H-decorated V_As near the interface between Al₂O₃ and cation-terminated In₀.₅Ga₀.₅As(001), 2.0 Å inside In₀.₅Ga₀.₅As from interface 1, the cation-terminated top In₀.₅Ga₀.₅As (001) surface capped by Al₂O₃
functional: HISS
remark: one site in one model; a metastable level in HSE06; the passivant doesn't stay bonded at the defect; includes a wider rearrangement of the stack; its depth differs with its charge; the same calculation in HSE06 missed its lab check
E(+2/+1) − EV, with EV of In₀.₅Ga₀.₅As: 0.67 eV
E(+1/0) − EV, with EV of In₀.₅Ga₀.₅As: 0.03 eV